Simulation summary

harmonic transition-state theory on RPBE//rev-vdW-DF2 run on the reaction CH3N* → CH2N* + H* on Ni(111) finished: base-10 logarithm of the forward reaction rate constant in s⁻¹ at 200 °C = 3.0, base-10 logarithm of the forward reaction rate constant in s⁻¹ at 300 °C = 4.7, base-10 logarithm of the forward reaction rate constant in s⁻¹ at 400 °C = 5.9, base-10 logarithm of the per-site reverse rate constant in s⁻¹ at 300 °C and unit coverages = 6.8
harmonic transition-state theory on RPBE//rev-vdW-DF2 run on the reaction Co(tmeda)Cl2* → Co(CH3N(CH2)CH2CH2N(CH3)CH3)Cl2* + H* on Si-terminated CoSi2(111), tmeda: tetramethylethylenediamine finished: base-10 logarithm of the forward reaction rate constant in s⁻¹ at 200 °C = 1.2, base-10 logarithm of the forward reaction rate constant in s⁻¹ at 300 °C = 3.2, base-10 logarithm of the forward reaction rate constant in s⁻¹ at 400 °C = 4.6, base-10 logarithm of the per-site reverse rate constant in s⁻¹ at 300 °C and unit coverages = 7.7, common logarithm of the reaction probability per molecule striking the surface from the gas at 300 °C = -12.2
harmonic transition-state theory on r²SCAN+rVV10//rev-vdW-DF2 run on the reaction SiH2I* → SiH2* + I* on Si-terminated C54-TiSi2(111) (remark: the same calculation in rev-vdW-DF2 missed its lab check on barriers) finished: base-10 logarithm of the forward reaction rate constant in s⁻¹ at 200 °C = 11.7, base-10 logarithm of the forward reaction rate constant in s⁻¹ at 300 °C = 11.8, base-10 logarithm of the forward reaction rate constant in s⁻¹ at 400 °C = 11.9, base-10 logarithm of the per-site reverse rate constant in s⁻¹ at 300 °C and unit coverages = 9.5
harmonic transition-state theory on rev-vdW-DF2 run on H-elimination step cyclo[CH₂CH₂CH₂CH₂CH₂CH₂CHCH]* → cyclo[CH₂CH₂CH₂CHCH₂CH₂CHCH]* + H* on an Ir(211) slab (remark: this method missed its lab check on barriers) finished: base-10 logarithm of the forward reaction rate constant in s⁻¹ at 200 °C = 7.8, base-10 logarithm of the forward reaction rate constant in s⁻¹ at 300 °C = 8.7, base-10 logarithm of the forward reaction rate constant in s⁻¹ at 400 °C = 9.3, base-10 logarithm of the per-site reverse rate constant in s⁻¹ at 300 °C and unit coverages = 4.7, common logarithm of the reaction probability per molecule striking the surface from the gas at 300 °C = 0.0
harmonic transition-state theory on rev-vdW-DF2 run on elementary step Al(CH₃)₃Cl* + * → Al(CH₃)₂Cl* + CH₃* on Al-terminated Al₃Ti(110) (remark: this method missed its lab check on barriers) finished: base-10 logarithm of the forward reaction rate constant in s⁻¹ at 200 °C = 8.6, base-10 logarithm of the forward reaction rate constant in s⁻¹ at 300 °C = 9.1, base-10 logarithm of the forward reaction rate constant in s⁻¹ at 400 °C = 9.5
harmonic transition-state theory on r²SCAN+rVV10//rev-vdW-DF2 run on reaction Mo(Cp)* + O* → Mo(cyclo[CCHCHCHCH])* + OH* on Mo(321) (remark: the same calculation in rev-vdW-DF2 missed its lab check on barriers) finished: lg(kf/s⁻¹) at 200 °C, site-normalised, unit coverages = 0.9, lg(kf/s⁻¹) at 300 °C, site-normalised, unit coverages = 3.0, lg(kf/s⁻¹) at 400 °C, site-normalised, unit coverages = 4.5, base-10 logarithm of the per-site reverse rate constant in s⁻¹ at 300 °C and unit coverages = 5.0
harmonic transition-state theory on r²SCAN+rVV10//rev-vdW-DF2 run on acetylacetonate dissociation into CH₃CCHC(CH₃)O and O on the Al/Co-terminated (110) surface of CoAl, acac: acetylacetonate (remark: the same calculation in rev-vdW-DF2 missed its lab check on barriers; the slab's lower magnetic state isn't used) finished: base-10 logarithm of the forward reaction rate constant in s⁻¹ at 200 °C = 6.7, base-10 logarithm of the forward reaction rate constant in s⁻¹ at 300 °C = 7.8, base-10 logarithm of the forward reaction rate constant in s⁻¹ at 400 °C = 8.6, base-10 logarithm of the per-site reverse rate constant in s⁻¹ at 300 °C and unit coverages = 4.1
harmonic transition-state theory on optB88-vdW//rev-vdW-DF2 run on the reaction TiH(N(CH3)2)2Cl* → Ti(N(CH3)2)2Cl* + H* on Al-terminated γ-TiAl(110) (remark: the same calculation in rev-vdW-DF2 missed its lab check on barriers) finished: base-10 logarithm of the forward reaction rate constant in s⁻¹ at 200 °C = 10.1, base-10 logarithm of the forward reaction rate constant in s⁻¹ at 300 °C = 10.6, base-10 logarithm of the forward reaction rate constant in s⁻¹ at 400 °C = 11.0, base-10 logarithm of the per-site reverse rate constant in s⁻¹ at 300 °C and unit coverages = 9.7
harmonic transition-state theory on rev-vdW-DF2 run on Rh(CH₃C(O)CHC(CH₂)O)(C₂H₄)₂* → Rh(C₂H₄)₂* + CH₃C(O)CHC(CH₂)O* on Rh(111) (remark: this method missed its lab check on barriers) finished: base-10 logarithm of the forward reaction rate constant in s⁻¹ at 200 °C = 9.0, base-10 logarithm of the forward reaction rate constant in s⁻¹ at 300 °C = 9.8, base-10 logarithm of the forward reaction rate constant in s⁻¹ at 400 °C = 10.4, base-10 logarithm of the per-site reverse rate constant in s⁻¹ at 300 °C and unit coverages = 8.9
harmonic transition-state theory on r²SCAN+rVV10//rev-vdW-DF2 run on the reaction HCOOH* → HCOO* + H* on W(110) (remark: the same calculation in rev-vdW-DF2 missed its lab check on barriers) finished: base-10 logarithm of the forward reaction rate constant in s⁻¹ at 200 °C = 7.8, base-10 logarithm of the forward reaction rate constant in s⁻¹ at 300 °C = 8.7, base-10 logarithm of the forward reaction rate constant in s⁻¹ at 400 °C = 9.4, base-10 logarithm of the per-site reverse rate constant in s⁻¹ at 300 °C and unit coverages = -3.1, common logarithm of the reaction probability per molecule striking the surface from the gas at 300 °C = 0.0
harmonic transition-state theory on rev-vdW-DF2 run on reaction cyclo[CH2CH2CH2CHCHCH]* → chd* + H* on Si-terminated TiSi(210) (axes b < c < a), chd: 1,3-cyclohexadiene (remark: this method missed its lab check on barriers) finished: base-10 logarithm of the forward reaction rate constant in s⁻¹ at 200 °C = 5.4, base-10 logarithm of the forward reaction rate constant in s⁻¹ at 300 °C = 6.7, base-10 logarithm of the forward reaction rate constant in s⁻¹ at 400 °C = 7.5, base-10 logarithm of the per-site reverse rate constant in s⁻¹ at 300 °C and unit coverages = 7.8
harmonic transition-state theory on RPBE//rev-vdW-DF2 run on reaction Ru(tmm)(CO)2* → Ru(CO)2* + tmm* on Ru/Si-terminated CsCl-type RuSi(110), tmm: trimethylenemethane (remark: close to its periodic image, so may depend on the cell's size) finished: base-10 logarithm of the forward reaction rate constant in s⁻¹ at 200 °C = 1.2, base-10 logarithm of the forward reaction rate constant in s⁻¹ at 300 °C = 3.3, base-10 logarithm of the forward reaction rate constant in s⁻¹ at 400 °C = 4.8, base-10 logarithm of the per-site reverse rate constant in s⁻¹ at 300 °C and unit coverages = 3.8
harmonic transition-state theory on r²SCAN+rVV10//rev-vdW-DF2 run on the reaction AlH(CH3)2I* → AlH(CH3)I* + CH3* on Al/Sc-terminated Al3Sc(111) (remark: the same calculation in rev-vdW-DF2 missed its lab check on barriers; only an estimate, as no saddle converged; further bonds break past the saddle) finished: base-10 logarithm of the forward reaction rate constant in s⁻¹ at 200 °C = 3.6, base-10 logarithm of the forward reaction rate constant in s⁻¹ at 300 °C = 5.2, base-10 logarithm of the forward reaction rate constant in s⁻¹ at 400 °C = 6.4, base-10 logarithm of the per-site reverse rate constant in s⁻¹ at 300 °C and unit coverages = 4.3
harmonic transition-state theory on r²SCAN+rVV10//rev-vdW-DF2 run on reaction SiI4* → SiI3* + I* on Si-terminated ZrSi2(021) (axes c < a < b) (remark: the same calculation in rev-vdW-DF2 missed its lab check on barriers; the barrier may be far too high, as the path may not begin at the reactant's lowest pose; it probably has a faster way to split; no saddle, as the path falls straight to the products) finished: base-10 logarithm of the forward reaction rate constant in s⁻¹ at 200 °C = 6.1, base-10 logarithm of the forward reaction rate constant in s⁻¹ at 300 °C = 7.3, base-10 logarithm of the forward reaction rate constant in s⁻¹ at 400 °C = 8.1, base-10 logarithm of the per-site reverse rate constant in s⁻¹ at 300 °C and unit coverages = -5.1, common logarithm of the reaction probability per molecule striking the surface from the gas at 300 °C = 0.0
harmonic transition-state theory on r²SCAN+rVV10//rev-vdW-DF2 run on the reaction SiF* + H* → HF* + Si* on Si-terminated IrSi(011) (axes b < a < c) (remark: the same calculation in rev-vdW-DF2 missed its lab check on barriers) finished: lg(kf/s⁻¹) at 200 °C, site-normalised, unit coverages = -8.4, lg(kf/s⁻¹) at 300 °C, site-normalised, unit coverages = -4.7, lg(kf/s⁻¹) at 400 °C, site-normalised, unit coverages = -2.1, base-10 logarithm of the per-site reverse rate constant in s⁻¹ at 300 °C and unit coverages = 9.4
harmonic transition-state theory on RPBE//rev-vdW-DF2 run on splitting of Al(CH₃)ClF* into AlClF* + CH₃* on the mixed aluminum/rhodium-terminated RhAl(110) surface finished: base-10 logarithm of the forward reaction rate constant in s⁻¹ at 200 °C = 8.5, base-10 logarithm of the forward reaction rate constant in s⁻¹ at 300 °C = 9.1, base-10 logarithm of the forward reaction rate constant in s⁻¹ at 400 °C = 9.5, base-10 logarithm of the per-site reverse rate constant in s⁻¹ at 300 °C and unit coverages = 10.3, common logarithm of the reaction probability per molecule striking the surface from the gas at 300 °C = -0.6